SnRuSc2 in P4/mmm, no. 123 by r2SCAN meta-GGA => modulus of elasticity in shear 37.7 GPa, Young's modulus 99.6 GPa, transverse contraction ratio 0.32, density ρ 6.52 g/cm3, bulk modulus 87.4 GPa, universal anisotropy index A^U 1.6
BiTiSb in Ima2, no. 46 by r2SCAN meta-GGA => R at λ = 450 nm 59 %, R at λ = 550 nm 57 %, R at λ = 633 nm 57 %, R at λ = 650 nm 58 %
C9H15NOS in P-1, no. 2 by r2SCAN+rVV10 => zz component of the O electric-field-gradient tensor in its principal axis system 16.0 ×10²¹ V/m², EFG asymmetry parameter η at the O site 0.94, modulus of the oxygen nuclear quadrupole coupling e²Qq/h 9.90 MHz, highest-frequency O NQR line 2.65 MHz, zz component of the N electric-field-gradient tensor in its principal axis system -10.2 ×10²¹ V/m², EFG asymmetry parameter η at the N site 0.02
Na4P4O12·4H2O in P-1, no. 2 by r2SCAN meta-GGA => m_e* 0.55 m0
SrCaSb4 in Pm by r2SCAN+rVV10 => absorption cross section per unit volume of a small sphere in water from 400 to 700 nm 12 μm²/μm³, absorption cross section per unit volume of a small sphere in water from 700 to 1350 nm 3.3 μm²/μm³
RhNi3Fe in Cmcm, no. 63 by r2SCAN meta-GGA => average net Bader charge per Fe atom 0.54 e, average net Bader charge per Ni atom -0.02 e, average net Bader charge per Rh atom -0.48 e
Mn2Cm2O7 in Fd-3m, no. 227 by r2SCAN+U => distance between the nearest manganese and oxygen atoms 1.95 angstrom, Cm–O nearest-neighbor distance 2.19 angstrom
SnRh2RuSc4 in R-3m, no. 166 by r2SCAN meta-GGA => R at λ = 450 nm 40 %, R at λ = 550 nm 36 %, R at λ = 633 nm 42 %, R at λ = 650 nm 44 %